DFT results

## Pt2 Th1 Zn4 (P42/mnm, #136), (221) facet
r2SCAN results
surface formation energy: 1.30 J/m²

## LaAsO4 (I41/a), (114) surface
r2SCAN results
surface formation energy: 0.99 J/m²

## Co2 Si2 Zr1 (I4/mmm, #139), (001) facet, no spin
r2SCAN results
surface formation energy: 2.18 J/m²

## Nb3 Ta2 (I4/mmm, #139), (107) facet
r2SCAN results
surface formation energy: 2.43 J/m²

## Ga2 Mg1 Sc2 (P4/mbm, #127), (310) facet
r2SCAN results
surface formation energy: 1.38 J/m²

## Ga2 P1 Sb1 (I-42d, #122), (101) facet
r2SCAN+rVV10 results
surface formation energy: 1.02 J/m²

## hexagonal Cs2NaFeF6 (R-3m, #166), (02-27) facet
r2SCAN+U results
surface formation energy: 0.38 J/m²

## Pr3BiO6 (R-3), (11-23) surface
r2SCAN results
surface formation energy: 0.88 J/m²

## orthorhombic BiCrO3, (100) facet
r2SCAN results
surface formation energy: 1.16 J/m²

## Ag2 Ga5 Mg4 (P2/m, #10), (001) facet
r2SCAN results
surface formation energy: 0.86 J/m²

## Ag1 Cu1 Sn1 Te4 Zn1 (I-4, #82), (112) facet
r2SCAN results
remark: may be polar
surface formation energy: 0.37 J/m²

## Nb7 Ti1 (I4/mmm, #139), (001) facet
PBEsol results
surface formation energy: 2.38 J/m²

## Al1 Cu2 Ga1 S4 (I-4, #82), (101) facet
r2SCAN+rVV10 results
surface formation energy: 0.73 J/m²

## C1 F5 N1 S1 (Pnma, #62), (100) facet
r2SCAN+rVV10 results
surface formation energy: 0.16 J/m²

## Au7 V1 (Fm-3m, #225), (211) facet
r2SCAN+rVV10 results
surface formation energy: 1.39 J/m²

## Ag2 Cd1 Sc1 (Fm-3m, #225), (211) facet
r2SCAN results
surface formation energy: 1.25 J/m²

## Y3Pd2Ag3 (Cmcm), (011) surface
r2SCAN+rVV10 results
surface formation energy: 1.41 J/m²

## MgCdS2 (P-4m2), (112) surface
r2SCAN results
surface formation energy: 0.57 J/m²

## T2-phase Ta5GeB2, (114) facet
r2SCAN results
surface formation energy: 2.99 J/m²

## Ni3 O8 Sb1 Zn2 (R-3m, #166), (02-21) facet
r2SCAN results
surface formation energy: 1.47 J/m²

## Nd11Ir4Tl9 (Cmmm), (130) surface
r2SCAN results
surface formation energy: 1.01 J/m²

## As1 Sb31 Si16 Zn16 (C2, #5), (20-1) facet
r2SCAN results
surface formation energy: 0.68 J/m²

## AgCuCdSnSe4 (I-4), (123) surface
r2SCAN+rVV10 results
surface formation energy: 0.58 J/m²

## Al6 O11 Sr2 (Pnnm, #58), (010) facet
r2SCAN results
surface formation energy: 1.63 J/m²

## Cu1 Sc1 Sr1 Te3 (Cmcm, #63), (130) facet
r2SCAN results
surface formation energy: 0.38 J/m²

## Y4AgS2 (Cmcm), (130) surface
r2SCAN results
surface formation energy: 0.90 J/m²

## Sc6S5 (C2/m), (10-1) surface
r2SCAN+rVV10 results
surface formation energy: 0.87 J/m²

## O2 Pr2 Te1 (I4/mmm, #139), (105) facet
r2SCAN results
surface formation energy: 0.82 J/m²

## Sb1 Ti6 Zn1 (Pm-3, #200), (211) facet
r2SCAN results
surface formation energy: 1.68 J/m²

## N4 Ta2 Y1 (Pnma, #62), (201) facet
r2SCAN results
surface formation energy: 1.79 J/m²

## Ag1 Nd1 Sn1 (P63mc, #186), (10-12) facet
r2SCAN+rVV10 results
surface formation energy: 1.23 J/m²

## CuAl2-type AgIn2, (101) facet
r2SCAN results
surface formation energy: 0.57 J/m²